* formation of 2 O* from surface-bound O2 on the (211) facet of Rh with 1.7 Cp rings per nm² already adsorbed, simulation cell of 1.78 nm² in the surface plane: harmonic transition-state theory on r2SCAN+rVV10//rev-vdW-DF2 (remark: the same calculation in rev-vdW-DF2 missed its lab check on clean surfaces' barriers; it may split as it lands; the search may have missed a lower arrangement of the layer; the slab's lower magnetic state isn't used) log10 of the forward rate coefficient in s⁻¹ at 200 °C 10.1, log10 of the forward rate coefficient in s⁻¹ at 300 °C 10.6, log10 of the forward rate coefficient in s⁻¹ at 400 °C 11.0
* zinc-blende SiGe (space group F-43m), Au on Si's site, an ordered alloy, net spin 1 μB at charge 0 and 0 μB at charge -1: DD-r2SCAN (remark: the spin is unsure) (0/-1) level relative to the valence band maximum 0.47 eV, (0/-1) level's depth below the conduction band minimum 0.62 eV
* gaseous Zn(OtBu), name: (tert-butoxo)zinc: G0W0@ωB97X-D3(BJ)//ωB97X-D3(BJ) (remark: not checked against measurements) electron binding energy of occupied level 19, numbered downward from the highest with degenerate levels taken together 29.4 eV
* cubic diamond (C), nearest-neighbor C_i–Ge_C pair, charge -2, Cs symmetry, local vibrational mode: the 2nd highest of 5 found about its light atoms: DFT (r2SCAN) (remark: the defect has a further local mode, which wasn't calculated) harmonic frequency ω 1645 cm⁻¹, harmonic vibrational wavenumber after ¹²C → ¹³C isotopic substitution of the defect's C 1608 cm⁻¹
* amorphous In-Zn-O with In:Zn = 1:2, Zn atom (neighbours O at 1.88, 1.92, 2.03 and 2.06 Å; nearest metal Zn at 2.82 Å; 2.57 Å from the defect) at interstitial H (charge +1; as a hydroxyl; nearest metals Zn at 2.3 Å, Zn at 2.4 Å, In at 2.5 Å, Zn at 2.5 Å and Zn at 2.6 Å): HSE06 ΔSCF on r2SCAN geometries (remark: not checked against measurements; a learned potential made the glass; without the cell's charged background, about 0.2 eV higher per unit of positive charge) ΔEB(Zn 2p) with respect to the pristine-film Zn average 0.27 eV
* orthorhombic Rh2Si (space group Pnma, no. 62), Co2Si-type phase, lattice parameters b < a < c, shear deformation in the (101)[010] system with relaxation of the other stresses: DFT (r2SCAN) min. optical phonon freq. (Γ point, 10.5% shear strain, imaginary if < 0) 2.37 THz
* β-Ga2O3, nearest-neighbor H_i–v_Ga pair, Ga site surrounded by 4 O atoms averaging 1.84 Å away, m_tot(q = -1) = 1 μB, m_tot(q = -2) = 0 μB, q = -1 not in its ground-state configuration: DD-r2SCAN (remark: the host also self-traps holes; such values missed their lab check) emission FWHM at 0 K for hole capture in charge state -2 0.56 eV
* wurtzite AlN (space group P63mc), Ca on Al's site next to Hf on Al's site, charge +1, spin 1/2, about C1 symmetry, nucleus: Hf with 4 N at 1.98 to 2.05 Å, part of the defect, 4.74 Å from the atom with the most spin: r2SCAN on HSE06 geometries (remark: the isotropic part lacks core polarization) isotropic hyperfine coupling constant of ¹⁷⁷Hf -0.01 MHz, ¹⁷⁷Hf dipolar HFC A_dip (A∥ = A_iso + 2A_dip) 0.03 MHz
* HfZrO4 (space group Pc), Mn on Hf's site, polar orthorhombic phase, Hf and Zr in alternate (001) planes, charge 0, spin 3/2, about C1 symmetry, nucleus: O with 1 Mn at 2.00 Å, 1 Hf at 2.13 Å and 2 Zr at 2.13 to 2.31 Å, 2.0 Å from the atom with the most spin: hybrid DFT (HSE06) isotropic hyperfine parameter a for ¹⁷O 0.85 MHz, electron–nuclear dipolar coupling constant T for ¹⁷O (A∥ = A_iso + 2T) 2.52 MHz, ¹⁷O quadrupolar coupling constant CQ -2.83 MHz, electric field gradient asymmetry parameter 0.44, Voronoi spin population of the atom -0.034 electrons, site-projected net spin of s character (PAW sphere) -0.001 electrons
* vapor-phase ligand metathesis of TiH3F with AlH3 giving TiH4 and AlH2F: collision-limit rate theory on ωB97M-V//ωB97X-D3(BJ) (remark: not checked against measurements; no saddle was found, and the real rate may be far lower; the pair may be trapped as a complex) log10 P_rxn per collision (upper limit, 100 °C, high-P limit) -7.8, log10 P_rxn per collision (upper limit, 200 °C, high-P limit) -6.1, log10 P_rxn per collision (upper limit, 300 °C, high-P limit) -5.0, log10 P_rxn per collision (upper limit, 400 °C, high-P limit) -4.3
* reaction Al(CH3)* → Al* + CH3* on Al/Co-terminated CoAl(110) precovered with 7.7 Al(CH3) per nm², simulation cell of 0.91 nm² in the surface plane: RPBE//rev-vdW-DF2 (remark: this method puts whole depositions too far uphill) energy of reaction with all species adsorbed separately 2.08 eV
* hydrogen-covered (11-20) surface of 4H-SiC, reaction NH3(g) + H* → NH2* + H2(g) (exchange with a surface group; the two bonds swap partners) at a surface Si atom, periodic cell with a 1.07 nm² cross section: rev-vdW-DF2//r2SCAN+rVV10 (remark: not checked against measurements) activation energy Ea measured from the adsorbed state 2.24 eV, saddle-point energy relative to the reactant asymptote 2.06 eV, backward activation energy from the adsorbed product complex 2.50 eV, overall barrier height including desorption, max(Ej − Ei) over all states i and later states j 2.24 eV
* tetragonal WSi2 (space group I4/mmm, no. 139), vacancy-mediated migration of Fe, on the W sublattice, in a pair with one W vacancy: optB86b-vdW on r2SCAN geometries (remark: the same calculation in r2SCAN missed its lab check; may not be converged with the cell's size; an upper bound) activation energy for diffusion with a frozen-in vacancy concentration 6.36 eV
* amorphous GeSe, one H2O molecule, at one cell's bottleneck, centred 2.07 Å from the nearest atom of the undisturbed glass, closest contact H to Se 2.00 Å, at the transition state: r2SCAN+rVV10 (remark: a learned potential made the glass; bonds of the glass change; what the saddle joins is unconfirmed; the barrier is only a lower bound for its path; a lower path may be missing) 7th highest harmonic frequency from the guest-only partial Hessian 330 cm⁻¹, 8th highest harmonic frequency from the guest-only partial Hessian 270 cm⁻¹
* clean GaAs(111)B-2×2, reaction Sb(CH3)3(g) → Sb(CH3)2* + CH3* (dissociative adsorption) at two atoms of one trimer (bare As and bare As), 1.66 nm² cell: rev-vdW-DF2//r2SCAN+rVV10 (remark: r2SCAN+rVV10 missed its lab check on barriers; a lower path may exist) Ea from the adsorbed state 2.32 eV, ΔETS with reactants at infinite separation as reference 1.84 eV, effective energy barrier (largest climb from any state to any later state on the path) 2.32 eV
* monoclinic ZrO2, nearest-neighbor Si_Zr–C_O pair, charge +3, spin 1/2, on the O site with 3 Zr at a mean 2.09 Å, about C1 symmetry, nucleus: Zr with 6 O at 2.02 to 2.26 Å and 1 C at 2.73 Å, 2.73 Å from the atom with the most spin: hybrid DFT (HSE06) ⁹¹Zr nuclear quadrupole coupling constant (NQCC) 53.7 MHz, electric field gradient asymmetry parameter 0.40, Voronoi spin population of the atom 0.081 electrons, site-projected net spin of s character (PAW sphere) 0.003 electrons, local p-channel spin population (PAW-sphere projection) 0.002 electrons, d-orbital spin population in the atom's PAW sphere 0.045 electrons
* Ti(0001) with 0.8×10¹⁴ Br/cm² on its terrace, etch step *Ti + *Br → TiBr(g) (the Ti is an adatom, and takes Br from the terrace), lateral cell area of 1.19 nm²: RPBE//r2SCAN+rVV10 (remark: not checked against measurements; its electronic state is in doubt; r2SCAN+rVV10's magnetism here may be an artefact) ΔE to the adsorbed final state, prior to desorption 0.00 eV
* aqueous oxidation of the Si-Si bond of Si(AsH2)(SiH3)(OH)-SiH3 (a cluster model of silicon with arsenic) by H2O2, with 3 extra water molecules treated explicitly, 1 mol L⁻¹ etchant, oxidation via a multistep mechanism: r2SCAN-D4/SMD//B3LYP-D4 (remark: this method missed its lab check) ΔG for forming the first intermediate, an adduct, from the separate reactants at 25 °C 64.3 kJ mol⁻¹, free energy of intermediate 2 (an adduct) with respect to the isolated reactants at 25 °C 66.3 kJ mol⁻¹, Gibbs energy of the third transition state relative to the separated reactants (Si-O forms, Si-Si breaks, O-O breaks and 3 H transfers, 25 °C) 54.4 kJ/mol
* a-InGaZnO4 surface at a coverage of 6.9 OH/nm², band of the O-H stretch of OH bonded to Ga and Hf (one mode per cell) at the reacting site after the step O-H* + HfCl4 → O-HfCl3* + HCl, lateral cell size 1.2 nm²: DFT (PBEsol) (remark: one small patch, and a learned potential made the glass; the product may have lower forms) average length of the stretching bonds 0.975 angstrom
* wurtzite BeO (space group P6_3mc, no. 186), nearest-neighbor F_O–B_Be pair, charge +1, Cs symmetry, atom: the defect's F, with 3 Be as neighbours: DFT (r2SCAN) maximum eigenvalue of the atom's 3×3 on-site Hessian block (all other atoms frozen) 12.9 eV/Å², on-site force constant along the intermediate principal axis (all other atoms fixed) 11.9 eV/Å², smallest eigenvalue of the on-site force-constant matrix with all other atoms held fixed 11.2 eV/Å²
* Si2N2O, knocked-on oxygen atom, sinoite (c < b < a), bonded to 2 Si, 200-atom model, 0 K, kick ~3° from [001], 79° from aiming at a bonded neighbour, trajectory line 0.2 Å from the O atom 4.8 Å ahead, 17.2 eV knock-on, one trajectory: r2SCAN molecular dynamics (remark: may be off, as a trajectory didn't conserve energy well) displacement of the primary knock-on atom from its lattice site at 314.87 fs 4.72 angstrom
* cubic CoSi (space group P2_13, no. 198), randomly distributed O interstitials, 12.0 defects per 100 lattice sites, initialized ferromagnetically: LDA on PBEsol geometries (remark: a cell changed shape, which a film might not allow; not fully relaxed) average magnitude of the atomic magnetic moments 0.01 μ_B, maximum magnitude of the on-site magnetic moment 0.39 μ_B
* transfer of one hydrogen atom from CH3OH* to the surface, leaving CH2OH*, on Ru(10-15) initially covered with 1.8 Cp rings/nm², simulation cell of 1.69 nm² in the surface plane: r2SCAN+rVV10//rev-vdW-DF2 (remark: the same calculation in rev-vdW-DF2 missed its lab check on clean surfaces' barriers; the barrier may be too high, as the path starts above the reactants' lowest state) Ea from the adsorbed reactant 0.60 eV, reverse activation barrier from the separately adsorbed products 1.01 eV
* cleavage reaction Si2H6(a) → 2 SiH3(a) on the (CH3)3CN-covered Mo(110) facet (1.7 (CH3)3CN per square nanometre), simulation cell of 1.75 nm² in the surface plane: harmonic transition-state theory on r2SCAN+rVV10//rev-vdW-DF2 (remark: the same calculation in rev-vdW-DF2 missed its lab check on clean surfaces' barriers; the path may rise further; only an estimate, as no saddle converged; further bonds break past the saddle) base-10 logarithm of the reaction probability per incident gas molecule at 300 °C, if not blocked by the layer -5.2
* α-cristobalite SiO2(101) slab with single (Q3) silanols at a coverage of 4.9 nm⁻², O atom (in C4H10BO2; bonded to B and C; one of 2 alike) of the adsorbed product of the step O-H* + B(OEt)3 → O-B(OEt)2* + EtOH, 0.61 nm⁻² coverage: r2SCAN ΔSCF on r2SCAN+rVV10 geometries (remark: its lab check passed, but had no case like this; the product may have lower forms) O 1s binding energy (referenced to the vacuum level of the adsorbate-free surface, calibrated to one measured line) 538.03 eV, binding energy offset of the oxygen 1s photoemission peak from the substrate's own peak 0.06 eV, O 1s core-level shift excluding final-state screening, relative to the same line of the substrate -0.10 eV, O 1s XPS shift due to final-state effects, measured from the substrate's own peak 0.16 eV
* gaseous InH3, name: indium trihydride: binary-encounter-Bethe (BEB) theory on G0W0 levels//ωB97X-D3(BJ) (remark: not checked against measurements) peak position of the electron-impact ionization cross section 70 eV
* adsorbed Ag monomer at a type-B step (triangular microfacet) on Ir(111): r2SCAN+rVV10 closest Ir contact distance at the base of the step 2.75 angstrom, AIM atomic charge at the step's foot 0.21 e, size of the Hirshfeld local spin moment at the step foot 0.00 μ_B
* In-Ga-Zn oxide (amorphous, 1:3:6 metal atomic ratio), O atom (bonded to 1 Ga and 3 Zn; 3.70 Å from the defect) at an O vacancy (charge 0; the missing O was bonded to 1 Ga and 3 Zn; nearest metals Zn at 1.5 Å, Ga at 2.2 Å, Zn at 2.4 Å, Zn at 2.6 Å and Ga at 3.1 Å): DFT (r2SCAN) (remark: such values missed their lab check; a learned potential made the glass; it may ionize in a larger cell) ¹⁷O quadrupolar coupling constant C_Q 3.00 MHz, quadrupolar asymmetry parameter ηQ 0.67
* the reaction CH3CO* → CH3C* + O* on Al/Cu-terminated η2-CuAl(001) (axes b < c < a): harmonic transition-state theory on r2SCAN+rVV10//rev-vdW-DF2 (remark: the same calculation in rev-vdW-DF2 missed its lab check on barriers) log10 of the forward rate coefficient in s⁻¹ at 200 °C 3.4, log10 of the forward rate coefficient in s⁻¹ at 300 °C 4.9, log10 of the forward rate coefficient in s⁻¹ at 400 °C 6.0, 300 °C reverse rate constant per site at unit coverages, log10(k/s⁻¹) 1.6
* Ge(110) capped by a monolayer of F, one on each topmost Ge, etch step (*Ge)(*GeF)GeF2 + F(g) → (*GeF)GeF3 + *Ge• (F• breaking the Ge-Ge back bond; once the site has reacted with 1 F2), lateral cell area of 1.36 nm²: HSE06-D3(BJ)//r2SCAN+rVV10 (remark: not checked against measurements) reaction energy referenced to the separated reactants -3.28 eV, reaction energy from the separated reactants to the product, at the best site found -3.49 eV
* dangling bond of O3≡Si• type near the SiO2/Si0.75Ge0.25(001) interface (Si0.75Ge0.25 strained to Si), 3.6 Å into the amorphous SiO2 from interface 2, total charge 0, reaction: Si• + H2O → Si-OH + H: DFT (r2SCAN) (remark: one path at one site in one model; the bonds that change differ from those named; the released atom ends up bonded, not free; more than one step, with one saddle converged; not checked against measurements) ETS relative to neutral DB + H2O(g) 0.08 eV
* reactant complex of the gas-phase oxidative addition WCp2 + HF → WHCp2F, in the S = 1 spin state: ωB97X-D3(BJ) F-H bond length (bond that breaks during the reaction) 0.95 angstrom, Mayer bond order of the reaction's scissile F–H bond 0.87, d(W–F) for the bond formed by the reaction 3.44 angstrom, Mayer bond order for the tungsten–fluorine bond established in the course of the reaction 0.03, d(W–H) for the bond formed by the reaction 2.50 angstrom, Mayer bond order for the tungsten–hydrogen bond established in the course of the reaction 0.10